Computed values

- a-InGaZnO4, Ga atom (bonded to 4 O; 3.87 Å from the defect) at interstitial H (charge -1; as H on metal; nearest metals Zn at 1.7 Å, In at 1.9 Å, Zn at 2.7 Å, In at 2.9 Å and Ga at 3.3 Å): LAK on r²SCAN geometries (remark: such values missed their lab check; a learned potential made the glass; usually not the lowest form at this charge; includes a lasting rearrangement of the glass) ⁷¹Ga quadrupolar coupling constant C_Q 20.8 MHz